- bare Ru(0001) versus amorphous SiO2 with 4.1 Si-CH3 per nm², initial uptake of bis(cyclopentadienyl)ruthenium with no inhibitor, precursor partial pressure 10 Pa: transition-state theory on optB88-vdW//r2SCAN+rVV10 (no better than guessing on published processes) (remark: r2SCAN+rVV10 missed its lab check on sticking probabilities; first steps on ideal surfaces, not a film's selectivity; one patch of a glass that a learned potential made; the limits are for a further step that takes 1 s or no time; the slab may have a lower form; this approach missed its lab check on selectivity; uptake on Ru(0001) may be too high; uptake on methylated SiO2 may be too low) lower limit of log10 of the uptake rate on Ru(0001) over that on methylated SiO2 (150 °C) 48.0, lower limit of log10 of the uptake rate on Ru(0001) over that on methylated SiO2 (250 °C) 39.6, lower limit of log10 of the uptake rate on Ru(0001) over that on methylated SiO2 (350 °C) 33.8, upper limit of log10 of the uptake rate on Ru(0001) over that on methylated SiO2 (150 °C) 57.5, upper limit of log10 of the uptake rate on Ru(0001) over that on methylated SiO2 (250 °C) 49.7, upper limit of log10 of the uptake rate on Ru(0001) over that on methylated SiO2 (350 °C) 44.4